Calculations on Al3InP4 (1.5 µm, 2e15 cm⁻³ doping) with PBE phonon scattering with HSE06-matched bands in an energy-diffusion equation yield a v_drift of electrons at breakdown of 0.663 10⁷ cm/s.

With PBE electron-phonon scattering with PBE bands corrected to HSE06, in an energy-diffusion equation, we obtain for a 3.2-micron 4H-Al3GaN4 layer with 2E15/cm³ doping a v_drift of electrons at breakdown of 0.659 10⁷ cm/s.